DFT results

reaction SiHClBr⁺(g) → SiHCl(g) + Br⁺(g) by ωB97M-V//ωB97X-D3(BJ) (remark: not checked against measurements) → ΔE_diss(0 K) 6.57 eV